First-principles data

FeAgO4 (space group I-4), -0.8% (100) biaxial strain
functional: DFT-LDA
average DOS within approximately ±0.2 eV of the Fermi level: 0.628 states/eV per atom
electron spin polarization in an energy window around EF: 58.48 %
largest atomic spin magnetic moment: 0.589 μ_B

Ca2CrO3Cl (space group P4/nmm)
functional: HSE06+D3(BJ)
remark: doubtful
hole eff. mass (directional harmonic avg.): 4.284 m0

4H-SiC (space group P63mc), +1.2% shear strain between [1-100] and [0001]
functional: HSE06 hybrid DFT
average nearest-neighbor distance: 1.877 angstrom
d_min(C–first shell): 1.875 angstrom
maximum first-shell bond length around carbon: 1.890 angstrom

PtNO2F6 (space group Cmmm), under an applied pressure of 6 GPa
functional: TM
average DOS within approximately ±0.2 eV of the Fermi level: 0.553 states/eV per atom
electron spin polarization in an energy window around EF: -76.52 %
largest atomic spin magnetic moment: 0.453 μ_B

Ti2Nb2MoNi (space group P4mm), +3% biaxial strain in the (110) plane
functional: HISS
computed band gap: 0.00 eV

Fe2CoAlC (space group P4/mmm)
functional: r2SCAN meta-GGA
magnetic moment per atom: 1.04 μB per atom

CdGeBi2 (space group I-42d)
functional: GGA-PBEsol
average DOS within approximately ±0.2 eV of the Fermi level: 0.119 states/eV per atom

ZnAc2O4 (space group I4/mmm), under biaxial strain of +1% in the (001) plane, other dimensions fixed
functional: HSE06 hybrid DFT
computed Eg^dir: 4.420 eV
E(ε) − E(0): 2.668 meV/atom
mean in-plane stress σ∥ (positive = tensile): 3.082 GPa

TaWSSe3 (space group P-3m1)
functional: r²SCAN+D3(BJ)-ATM+SOC
heat of formation: -0.82 eV atom⁻¹

O2BrF (space group Cc)
functional: DD-RSH-CAM
computed band gap: 7.10 eV

Fe2CoSn (space group F-43m)
functional: PBEsol+DMFT
long-time d-shell moment in the paramagnet (maximum over sites): 2.527 μ_B
largest instantaneous d-electron local moment: 2.732 μ_B

InScZnO4 (space group R3m), -2% (0001) biaxial strain
functional: GGA-PBEsol
hole eff. mass (directional harmonic avg.): 1.572 m0
E(ε) − E(0): 11.64 meV/atom
mean in-plane stress σ∥ (positive = tensile): -7.272 GPa

Zn3Al2Se6 (space group R3)
functional: GGA-PBEsol
computed band gap: 1.76 eV

Mg3SSeTe (space group Imm2)
functional: r2SCAN meta-GGA
remark: doubtful: it includes the strain energy of another functional's geometry
heat of formation: -1.37 eV atom⁻¹

CrIn2Se2S2 (space group Imma), FM state
functional: GGA-PBEsol
computed band gap: 0.00 eV

Ta2SiSeTe (space group P3m1), +2% strain along [1-100], no Poisson relaxation
functional: r²SCAN+D3(BJ)
average nearest-neighbor distance: 2.599 angstrom
d_min(Te–first shell): 2.833 angstrom
maximum first-shell bond length around tellurium: 2.845 angstrom

Ti6Y2N (space group P-3m1)
functional: PET-OMAD-S (machine-learned potential)
C11: 61.90 GPa
C12: 91.74 GPa
C13: 48.58 GPa
C33: 154.3 GPa
C44: 33.45 GPa

Ga6Al2Se5S3 (space group P3m1), under biaxial strain of +3% in the (0001) plane, other dimensions fixed
functional: HSE06+D3
remark: doubtful
electron band mass: 0.20 m0

FeSiO3 (space group Pmma)
functional: vdW-DF-C09
average DOS within approximately ±0.2 eV of the Fermi level: 0.445 states/eV per atom
electron spin polarization in an energy window around EF: -95.33 %
largest atomic spin magnetic moment: 3.591 μ_B

MgHgPt3Si (space group R3m)
functional: r2SCAN meta-GGA
atomic volume: 16.5 Å^3/atom

Co2Al3 (space group P-3m1)
functional: SevenNet-0 (machine-learned potential)
lowest optical phonon frequency at Γ (imaginary shown as negative): 170.4 cm-1

Ge4SSe6Te (space group P3m1)
functional: rVV10
atomic volume: 24.0 Å^3/atom

Fe9Co2Mn (space group P4/mmm)
functional: GGA-PBEsol
C13: 180.8 GPa
C33: 311.3 GPa
C44: 148.2 GPa
largest atomic spin magnetic moment: 2.540 μ_B
Hill-averaged Poisson ratio: 0.295
vL (polycrystal): 6.508 km/s

Pt2CuAl4 (space group R-3m)
functional: BLYP
average DOS within approximately ±0.2 eV of the Fermi level: 0.306 states/eV per atom

rutile SnO2, +1.6% strain along [110], no Poisson relaxation
functional: HSE06 hybrid DFT
computed Eg^dir: 2.764 eV
E(ε) − E(0): 3.902 meV/atom
uniaxial normal stress (compression negative): 6.322 GPa
experimental value: SnO2 (P42/mnm): band gap = 3.6 eV (n-type)

Co5Cu4Ge2Sb (space group P3m1)
functional: r2SCAN meta-GGA
average DOS within approximately ±0.4 eV of the Fermi level: 0.607 states/eV per atom
electron spin polarization in an energy window around EF: -52.58 %
largest atomic spin magnetic moment: 1.791 μ_B

In3Ga5Se5S3 (space group P3m1), under an applied pressure of 2 GPa
functional: rev-vdW-DF2
atomic volume: 24.0 Å^3/atom

CSe2 (space group P42/mnm)
functional: rMS-RPBEl
remark: doubtful
electron band mass: 1.12 m0

Cr2Mn3Al (space group P4/mmm), +1.5% (100) biaxial strain
functional: MACE-MPA-0 (machine-learned potential)
atomic volume: 12.0 Å^3/atom

Al4As3Sb (space group R3m), uniaxial [0001] strain of +1%
functional: GGA-PBEsol
hole eff. mass (directional harmonic avg.): 0.246 m0
E(ε) − E(0): 0.847 meV/atom
uniaxial normal stress (compression negative): 1.146 GPa

Ti3Fe4Ga (space group P4/mmm), +4.5% (001) biaxial strain
functional: r2SCAN meta-GGA
(001) out-of-plane strain: -2.249 %

Rh5Pt (space group P-62m)
functional: r²SCAN-L
average DOS within approximately ±0.2 eV of the Fermi level: 1.942 states/eV per atom